According to r2SCAN meta-GGA, B82-Zr2Al (space group P63/mmc) has a net magnetic moment μ of 0.00 Bohr magnetons per atom.